First-principles data

According to AM05, monoclinic ZrTa2MoSiGe [C2] has an electronic density of states near the Fermi level (within about 0.4 eV) of 0.695 states/eV per atom. At the PET-OMat-S (machine-learned potential) level, a neutral Y vacancy (12-fold site) in Y5AgCu2 [I4/mcm] (32-atom cell, from the pure elements) shows a defect formation energy of 1.7 eV. At the optB88-vdW level, orthorhombic Y2Pd6PS7 [I222] (middle dopant pair) (remark: doubtful: it includes the strain energy of another functional's geometry) shows a pair association energy (negative favors association) of 0.084 eV. At the r²SCAN+D3(BJ) level, a neutral Mo monovacancy (next to 6 S) in trigonal Mo3S3Se2Te [P3m1] (relative to the pure elements, supercell of 36 atoms) shows a defect formation energy of 6.6 eV.